Simulation summary

| crystal | system | functional | defect formation energy ΔH<sub>D</sub>,q (q = +1, E<sub>F</sub> = E<sub>V</sub>) [eV] | defect formation energy ΔH<sub>D</sub>,q (q = -1, E<sub>F</sub> = E<sub>V</sub>) [eV] | defect formation energy ΔH<sub>D</sub>,q (q = -3, E<sub>F</sub> = E<sub>V</sub>) [eV] |
|---|---|---|---|---|---|
| chalcopyrite InGaAs<sub>2</sub> | V<sub>In</sub> center, under the most favorable growth conditions for the defect | r2SCAN+rVV10 with HSE06 band edges | 2.33 | 3.50 | 4.42 |